Within MACE-MPA-0 (machine-learned potential), the (010) surface of Mg2CdZnO4 (Amm2) (8.0 Å film) is found to have an E_surf of 2.6 J/m^2.

Within DFT (PBEsol), the (001) surface of cubic NiP2 (Pa-3) (5.4 Å film) is found to have an E_surf of 1.2 J/m^2.

Within DFT (LDA), the (001) face of PdSbTe (P213) (d_slab = 13.3 Å) (remark: doubtful: it includes the strain energy of another functional's geometry) is found to have an E_surf of 0.7 J/m^2.

The (010) face of TlAgTe (Pnma) (d_slab = 9.9 Å) was studied in DFT (PBEsol) (remark: doubtful: it includes the strain energy of another functional's geometry), where its E_surf equals 0.3 J/m^2.

Within DFT (r2SCAN), the (010) face of Ni2Ti2GeSi (P21/m) (d_slab = 5.5 Å) is found to have an E_surf of 2.5 J/m^2.

Within DFT (PBEsol), the (10-10) surface of Sn2PbS3 (P-3m1) (14.5 Å film) (remark: doubtful: it includes the strain energy of another functional's geometry) is found to have an E_surf of 0.5 J/m^2.

Within PET-MAD-S 1.6 (machine-learned potential), the (11-20) face of WZrC (P3m1) (d_slab = 4.7 Å) is found to have an E_surf of 2.9 J/m^2.

Within DFT (LDA), the (110) surface of Sc2InN3 (I4/mmm) (6.7 Å film) is found to have an E_surf of 1.3 J/m^2.

Within PET-OMAD-S (machine-learned potential), the (11-20) face of Zn2SSe (P3m1) (d_slab = 7.9 Å) is found to have an E_surf of 0.4 J/m^2.

Within DFT (PBE), the (11-20) surface of CoNiSi4 (R-3m) (3.7 Å film) (remark: doubtful: it includes the strain energy of another functional's geometry) is found to have an E_surf of 1.5 J/m^2.

The (11-20) surface of Co2NiSi6 (P-3m1) (5.7 Å film) was studied in PET-OMat-S (machine-learned potential), where its E_surf equals 1.6 J/m^2.

Within revPBE+D3(BJ), the (11-20) face of Al2In3As2Sb3 (R3m) (d_slab = 4.4 Å) (remark: doubtful: it includes the strain energy of another functional's geometry) is found to have an E_surf of 0.6 J/m^2.

The (11-20) face of wurtzite indium phosphide (d_slab = 4.2 Å) was studied in vdW-DF-cx (remark: doubtful: it includes the strain energy of another functional's geometry), where its E_surf equals 0.6 J/m^2. Measurements on InP (F-43m) find a surface energy of 0.86 J/m² ((110) face, fracture surface energy).

Within AM05, the (100) face of Pb5S4Se (Immm) (d_slab = 4.3 Å) (remark: doubtful: it includes the strain energy of another functional's geometry) is found to have an E_surf of 0.2 J/m^2.

The (010) face of Cu2ClI (Pmc21) (d_slab = 21.0 Å) was studied in DFT (PBE), where its E_surf equals 0.0 J/m^2.

The (100) surface of GaAl4N5 (C2/m) (4.2 Å film) was studied in DFT (PBE), where its E_surf equals 3.8 J/m^2.